compound, case, functional, remark, result
Ru(10-15) with an adlayer of B atoms, slab cell with a surface area of 1.35 nm², rev-vdW-DF2, -, "ΔEf per adsorbate at 0.7 nm^-2 vs. BH3(g) and H2(g), mean -1.88 eV; ΔEf per adsorbate at 3.0 nm^-2 vs. BH3(g) and H2(g), mean -1.70 eV"
Rh(211) with an adlayer of Al atoms, slab cell with a surface area of 1.07 nm², optB88-vdW//rev-vdW-DF2, not checked against measurements; lies above a mixture of thinner and denser layers in rev-vdW-DF2, "average formation energy per adsorbed species at 9.4 per square nanometre, referred to solid aluminum -1.74 eV; average formation energy per adsorbed species at 12.2 per square nanometre, referred to solid aluminum -1.54 eV; average formation energy per adsorbed species at 13.1 per square nanometre, referred to solid aluminum -1.42 eV"
an adlayer of CHC on Al/Sc-terminated Al3Sc(111), 1.16 nm² cell, RPBE//rev-vdW-DF2, not checked against measurements, "ΔEf per adsorbate at 0.9 nm^-2 vs. CH4(g) and H2(g), mean 3.71 eV"
adlayer of TiCp on Si-terminated C49-TiSi2(021) (axes a < c < b), slab cell with a surface area of 1.9 nm², rev-vdW-DF2, "not checked against measurements; a forced packing, past saturation; the program warned about an electronic state", "adlayer formation energy per adsorbate at 4.7/nm², with bulk Ti, gaseous CH4 and gaseous H2 as reference states 4.20 eV"
an adlayer of SiH3 on Si-terminated tetragonal WSi2(112), 1.24 nm² cell, rev-vdW-DF2, not checked against measurements, "ΔEf per adsorbate at 2.4 nm^-2 vs. SiH4(g) and H2(g), mean -0.80 eV; ΔEf per adsorbate at 3.2 nm^-2 vs. SiH4(g) and H2(g), mean -0.79 eV; ΔEf per adsorbate at 4.0 nm^-2 vs. SiH4(g) and H2(g), mean -0.75 eV; ΔEf per adsorbate at 4.8 nm^-2 vs. SiH4(g) and H2(g), mean -0.74 eV; ΔEf per adsorbate at 5.6 nm^-2 vs. SiH4(g) and H2(g), mean -0.63 eV; ΔEf per adsorbate at 6.4 nm^-2 vs. SiH4(g) and H2(g), mean -0.55 eV"
CH3C adlayer on the Si-terminated HfSi(210) surface (b < c < a), slab cell with a surface area of 1.07 nm², r2SCAN+rVV10//rev-vdW-DF2, not checked against measurements, "ΔEf per adsorbate at 0.9 nm^-2 vs. CH4(g) and H2(g), mean 1.83 eV; ΔEf per adsorbate at 1.9 nm^-2 vs. CH4(g) and H2(g), mean 1.78 eV; ΔEf per adsorbate at 3.7 nm^-2 vs. CH4(g) and H2(g), mean 1.81 eV; ΔEf per adsorbate at 5.6 nm^-2 vs. CH4(g) and H2(g), mean 2.00 eV; ΔEf per adsorbate at 6.5 nm^-2 vs. CH4(g) and H2(g), mean 2.09 eV; ΔEf per adsorbate at 7.5 nm^-2 vs. CH4(g) and H2(g), mean 2.16 eV"
adlayer of dmap on Ni(111), "0.85 nm² cell, dmap: 1-dimethylamino-2-propoxide", r2SCAN+rVV10//rev-vdW-DF2, not checked against measurements, "coverage-dependent average formation energy per adsorbate, θ = 1.2 nm⁻², relative to CH4, H2O, NH3 and H2 in the gas phase 3.11 eV; coverage-dependent average formation energy per adsorbate, θ = 2.4 nm⁻², relative to CH4, H2O, NH3 and H2 in the gas phase 3.58 eV"
adlayer of NH on the Si-terminated (110) surface of Mo5Si3, slab cell with a surface area of 1.01 nm², r2SCAN+rVV10//rev-vdW-DF2, not checked against measurements; the surface itself rearranges; at best metastable in rev-vdW-DF2, "ΔEf per adsorbate at 19.9 nm^-2 vs. NH3(g) and H2(g), mean 0.13 eV"
adlayer of CHC on the Si-terminated (10-12) surface of TaSi2, slab cell with a surface area of 1.53 nm², RPBE//rev-vdW-DF2, not checked against measurements; the surface itself rearranges; lies above a mixture of thinner and denser layers in rev-vdW-DF2, "ΔEf per adsorbate at 7.9 nm^-2 vs. CH4(g) and H2(g), mean 3.69 eV; ΔEf per adsorbate at 9.8 nm^-2 vs. CH4(g) and H2(g), mean 3.89 eV; ΔEf per adsorbate at 10.5 nm^-2 vs. CH4(g) and H2(g), mean 3.99 eV"
acetylacetonate (acac) adlayer on Mo(110), "1.12 nm² cell, acac: acetylacetonate", optB88-vdW//rev-vdW-DF2, "not checked against measurements; a forced packing, past saturation", "average formation energy per adsorbate at a coverage of 4.5 nm⁻², relative to gas-phase CH4, H2O and H2 3.60 eV"
an adlayer of atomic I on Mo/N-terminated β-Mo2N(001), 1.08 nm² cell, r2SCAN+rVV10//rev-vdW-DF2, not checked against measurements, "E_f per adsorbate at 6.5 nm⁻² (average, referenced to I2(g)) -2.34 eV"
an adlayer of OH on Al-terminated Al3Ta(110), 1.4 nm² cell, optB88-vdW//rev-vdW-DF2, "not checked against measurements; the surface itself rearranges; at best metastable in rev-vdW-DF2; lies above a mixture of thinner and denser layers in rev-vdW-DF2; may be far too high, as forms that rebuild the surface were set aside", "ΔEf per adsorbate at 17.2 nm^-2 vs. H2O(g) and H2(g), mean -1.34 eV"
F-covered CoSi2(110) surface with Co/Si termination (atomic F adlayer), slab cell with a surface area of 1.21 nm², rev-vdW-DF2, not checked against measurements, "E_f per adsorbate at 0.8 nm⁻² (average, referenced to F2(g)) -3.89 eV; E_f per adsorbate at 2.5 nm⁻² (average, referenced to F2(g)) -3.92 eV"
CN-covered Si-terminated PtSi(011) (cell axes b < a < c), slab cell with a surface area of 1.58 nm², optB88-vdW//rev-vdW-DF2, not checked against measurements; the surface itself rearranges; lies above a mixture of thinner and denser layers in rev-vdW-DF2, "average formation energy per adsorbate at a coverage of 7.6 nm⁻², relative to gas-phase CH4, NH3 and H2 2.61 eV"
an adlayer of NH on Sc/Si-terminated ScSi(010) (axes c < a < b), 1.16 nm² cell, rev-vdW-DF2, not checked against measurements; the surface itself rearranges; lies above a mixture of thinner and denser layers in rev-vdW-DF2, "ΔEf per adsorbate at 5.2 nm^-2 vs. NH3(g) and H2(g), mean -0.61 eV"
Cl-covered TiN(100) surface with N/Ti termination (atomic Cl adlayer), slab cell with a surface area of 1.07 nm², optB88-vdW//rev-vdW-DF2, "not checked against measurements; a forced packing, past saturation", "E_f per adsorbate at 13.0 nm⁻² (average, referenced to Cl2(g)) -1.32 eV; E_f per adsorbate at 14.9 nm⁻² (average, referenced to Cl2(g)) -0.76 eV"
aluminum adlayer on RuAl(110) with mixed Al/Ru termination, slab cell with a surface area of 1.01 nm², optB88-vdW//rev-vdW-DF2, not checked against measurements, "average formation energy per adsorbed species at 11.8 per square nanometre, referred to solid aluminum -0.77 eV; average formation energy per adsorbed species at 15.8 per square nanometre, referred to solid aluminum -0.59 eV"
an adlayer of NH on Al-terminated θ-CuAl2(001), 1.46 nm² cell, r2SCAN+rVV10//rev-vdW-DF2, not checked against measurements; lies above a mixture of thinner and denser layers in rev-vdW-DF2, "ΔEf per adsorbate at 6.2 nm^-2 vs. NH3(g) and H2(g), mean -1.50 eV; ΔEf per adsorbate at 8.2 nm^-2 vs. NH3(g) and H2(g), mean -1.28 eV"
an adlayer of SiH3 on Ru/Si-terminated CsCl-type RuSi(110), 0.97 nm² cell, RPBE//rev-vdW-DF2, "not checked against measurements; the surface itself rearranges; a forced packing, past saturation", "ΔEf per adsorbate at 9.3 nm^-2 vs. SiH4(g) and H2(g), mean 0.48 eV"
an adlayer of CN on Si-terminated hexagonal MoSi2(10-11), 1.07 nm² cell, r2SCAN+rVV10//rev-vdW-DF2, "not checked against measurements; the surface itself rearranges; at best metastable in rev-vdW-DF2; may be too high, as it was run without spin; may be far too high, as forms that rebuild the surface were set aside", "average formation energy per adsorbate at a coverage of 13.1 nm⁻², relative to gas-phase CH4, NH3 and H2 2.95 eV; average formation energy per adsorbate at a coverage of 15.0 nm⁻², relative to gas-phase CH4, NH3 and H2 3.39 eV"
adlayer of Cp on N-terminated ε-TaN(10-11), slab cell with a surface area of 1.96 nm², RPBE//rev-vdW-DF2, "not checked against measurements; a forced packing, past saturation", "ΔEf per adsorbate at 4.1 nm^-2 vs. CH4(g) and H2(g), mean 6.53 eV"
adlayer of Me-amd on Ni-terminated δ-Ni2Si(100) (axes b < a < c), "1.57 nm² cell, Me-amd: N,N'-dimethylacetamidinate", optB88-vdW//rev-vdW-DF2, not checked against measurements, "average formation energy per adsorbate at a coverage of 0.6 nm⁻², relative to gas-phase CH4, NH3 and H2 2.75 eV; average formation energy per adsorbate at a coverage of 1.3 nm⁻², relative to gas-phase CH4, NH3 and H2 2.71 eV; average formation energy per adsorbate at a coverage of 1.9 nm⁻², relative to gas-phase CH4, NH3 and H2 2.71 eV; average formation energy per adsorbate at a coverage of 2.5 nm⁻², relative to gas-phase CH4, NH3 and H2 2.71 eV; average formation energy per adsorbate at a coverage of 3.2 nm⁻², relative to gas-phase CH4, NH3 and H2 2.79 eV; average formation energy per adsorbate at a coverage of 3.8 nm⁻², relative to gas-phase CH4, NH3 and H2 2.89 eV"
CHC/Ir(111), slab cell with a surface area of 1.03 nm², r2SCAN+rVV10//rev-vdW-DF2, -, "ΔEf per adsorbate at 1.0 nm^-2 vs. CH4(g) and H2(g), mean 2.61 eV; ΔEf per adsorbate at 1.9 nm^-2 vs. CH4(g) and H2(g), mean 2.70 eV; ΔEf per adsorbate at 2.9 nm^-2 vs. CH4(g) and H2(g), mean 2.76 eV; ΔEf per adsorbate at 3.9 nm^-2 vs. CH4(g) and H2(g), mean 2.82 eV"
CH adlayer on the Si-terminated TiSi(210) surface (b < c < a), slab cell with a surface area of 0.97 nm², rev-vdW-DF2, not checked against measurements, "ΔEf per adsorbate at 1.0 nm^-2 vs. CH4(g) and H2(g), mean 1.19 eV; ΔEf per adsorbate at 4.1 nm^-2 vs. CH4(g) and H2(g), mean 1.25 eV; ΔEf per adsorbate at 6.2 nm^-2 vs. CH4(g) and H2(g), mean 1.35 eV; ΔEf per adsorbate at 8.2 nm^-2 vs. CH4(g) and H2(g), mean 1.43 eV; ΔEf per adsorbate at 10.3 nm^-2 vs. CH4(g) and H2(g), mean 1.49 eV; ΔEf per adsorbate at 12.3 nm^-2 vs. CH4(g) and H2(g), mean 1.60 eV"